DFT results

r²SCAN+rVV10 gives monoclinic TcRbH2Br8 (space group C2/m) a H–Br nearest-neighbor distance of 1.46 angstrom, a Tc–Br nearest-neighbor distance of 2.48 angstrom and a Rb–Br nearest-neighbor distance of 3.41 angstrom.